DFT results

zinc-blende InP (space group F-43m), neutral F interstitial, 32-atom cell, P-rich / SevenNet-l3i5+D3(BJ) (machine-learned potential) / defect formation energy: -2.62 eV
stishovite (SiO2) (space group P42/mnm), neutral Si vacancy, 24-atom cell, O-rich / r2SCAN (remark: doubtful: it includes the strain energy of another functional's geometry) / defect formation energy: 6.51 eV
orthorhombic Ti2PbSrO6 (space group Pmm2, no. 25), neutral O vacancy (site 1 of 4), 30-atom supercell, elemental reference states / MACE-MPA-0 (machine-learned potential) / defect formation energy: 5.20 eV
orthorhombic LiBC5 (space group Amm2, no. 38), neutral C vacancy (site 1 of 3), 28-atom supercell, elemental reference states / PET-OMat-S (machine-learned potential) / defect formation energy: 6.45 eV
calcite-type MnCO3, neutral F interstitial, 40-atom supercell, elemental reference states / r2SCAN+rVV10 (remark: doubtful: it includes the strain energy of another functional's geometry) / defect formation energy: -0.92 eV
monoclinic ordered TiSi0.5Ge0.5 (space group C2/m, no. 12), neutral Si-on-Ge antisite defect, biaxially strained by +2.4% in the (001) plane (ordered-cell indices), supercell of 36 atoms, chemical potentials of the pure elements / SevenNet-0 (machine-learned potential) / defect formation energy: -1.27 eV
YPaO4 (space group I41/amd), neutral Li interstitial, 24-atom cell, from the pure elements / MACE-MPA-0 (machine-learned potential) / defect formation energy: 0.76 eV
CuAu-ordered InGaP2 (space group P-4m2), neutral In vacancy, 32-atom cell, from the pure elements / MACE-MPA-0 (machine-learned potential) / defect formation energy: 2.38 eV
monoclinic InSc5N6 (space group P2/m, no. 10), neutral Sc vacancy (site 1 of 3), 24-atom supercell, elemental reference states / PBE / defect formation energy: 9.20 eV
tetragonal TlKI2 (space group P4/mmm, no. 123), neutral K-on-Tl antisite defect, 32-atom supercell, elemental reference states / MACE-MPA-0 (machine-learned potential) / defect formation energy: -1.57 eV
tetragonal Fe2SrAs2 (space group I4/mmm, no. 139), neutral As-on-Fe antisite defect, 25-atom supercell, elemental reference states / PBE (remark: doubtful) / defect formation energy: 2.16 eV
Ti2CSn MAX phase, neutral Ti-on-Sn antisite defect, 32-atom supercell, elemental reference states / LAK (remark: doubtful: it includes the strain energy of another functional's geometry) / defect formation energy: 0.62 eV
TiAs (space group P63/mmc), neutral As vacancy (site 1 of 2), 32-atom cell, As-rich / PET-OMAD-S (machine-learned potential) / defect formation energy: 3.48 eV
GeS, neutral Ge-on-S antisite defect in a sheet, sulfur-rich, 32 atoms/cell / r2SCAN / defect formation energy: 3.00 eV
hexagonal CeLaCl6 (space group P-6, no. 174), neutral Kr interstitial, 24-atom supercell, elemental reference states / SCAN (remark: doubtful: it includes the strain energy of another functional's geometry) / defect formation energy: 1.56 eV
YScInN3 (space group P3m1), neutral In-on-Sc antisite, 24-atom cell, from the pure elements / LDA (remark: doubtful: it includes the strain energy of another functional's geometry) / defect formation energy: 4.62 eV
tetragonal Ga3P2As (space group I-4m2, no. 119), neutral Ga vacancy (next to 2 As and 2 P), 30-atom supercell, elemental reference states / PET-OMat-S (machine-learned potential) / defect formation energy: 3.50 eV
MoSSe (space group P-6m2), neutral S vacancy, 24-atom cell, from the pure elements / PET-OMat-S (machine-learned potential) (remark: doubtful: it includes the strain energy of another functional's geometry) / defect formation energy: 2.95 eV
hexagonal AgCaP (space group P-62m, no. 189), neutral native Ca interstitial, 27-atom supercell, elemental reference states / BLYP (remark: doubtful: it includes the strain energy of another functional's geometry) / defect formation energy: 4.63 eV
rhombohedral Cu3AgPt (space group R3m, no. 160), neutral Pt vacancy, 35-atom supercell, elemental reference states / PBE / defect formation energy: 1.55 eV
orthorhombic NbTaO5 (space group Pmc21, no. 26), neutral O vacancy (next to 1 Nb and 1 Ta), 28-atom supercell, elemental reference states / LDA / defect formation energy: 6.20 eV
zinc-blende GaBi (space group F-43m), neutral Ga-on-Bi antisite, 32-atom cell, Ga-rich / PET-OMAD-S (machine-learned potential) / defect formation energy: 0.69 eV
monoclinic SnGe2Te3 (space group Cm, no. 8), neutral Ge vacancy (site 2 of 2), 24-atom supercell, elemental reference states / PET-MAD-S 1.6 (machine-learned potential) / defect formation energy: -0.07 eV
tetradymite-type Sb2SeTe2, neutral Se-on-Sb antisite defect, 35-atom supercell at +2% equibiaxial strain parallel to (0001), pure elements as reservoirs / LDA (remark: doubtful: it includes the strain energy of another functional's geometry) / defect formation energy: 1.25 eV
hexagonal Be3Na2S4 (space group P-6m2, no. 187), neutral S vacancy (3-fold site), 27-atom supercell, elemental reference states / PBEsol / defect formation energy: 5.20 eV
orthorhombic ordered InP0.25As0.75 (space group Cmm2, no. 35), neutral In vacancy (site 4 of 4), 32-atom supercell, elemental reference states / PET-OMAD-S (machine-learned potential) / defect formation energy: 3.51 eV
Au5Sn (space group R32), neutral Au-on-Sn antisite, 24-atom cell, Sn-rich / PBE (remark: doubtful) / defect formation energy: 0.57 eV
MoSe2, neutral Se vacancy in a sheet, selenium-rich, 36 atoms/cell / PBEsol / defect formation energy: 2.76 eV
InGaZnO4 (space group R3m), neutral Ga-on-In antisite, 28-atom cell, from the pure elements / PET-OMat-S (machine-learned potential) / defect formation energy: -0.14 eV
orthorhombic GaAlIn2P3As (space group Amm2, no. 38), neutral P-on-As antisite defect, 32-atom supercell, elemental reference states / r2SCAN / defect formation energy: -0.14 eV
rhombohedral Sn4S4SeTe3 (space group R3m, no. 160), neutral S vacancy (site 1 of 2), 24-atom supercell, elemental reference states / LDA (remark: doubtful: it includes the strain energy of another functional's geometry) / defect formation energy: 1.69 eV
rhombohedral NiCoSi4 (space group R-3m, no. 166), neutral native Co interstitial, 24-atom supercell, elemental reference states / PBEsol / defect formation energy: 0.05 eV